DFT results

At the PBEsol level, the (10-10) surface of anti-NiAs-type NbN (d_slab = 5.0 Å) shows a γ_surf of 2.28 J/m2.